Simulation summary

When the aqueous species Ta(C2H4O2)(OH)4⁻ (distorted octahedral, singlet, ligand bound by 2 alcohol O; ligand, in any protonation state: ethylene glycol) is calculated with ωB97M-V/SMD//B3LYP-D4 with no outer waters, the intrinsic atomic orbital (IAO) charge of the Ta atom is 1.95 e, the intrinsic atomic orbital charge on the ethylene glycol ligand is -0.96 e, the ⟨q_IAO⟩ of the OH ligands is -0.50 e and the highest IAO charge on any H atom is 0.398 e.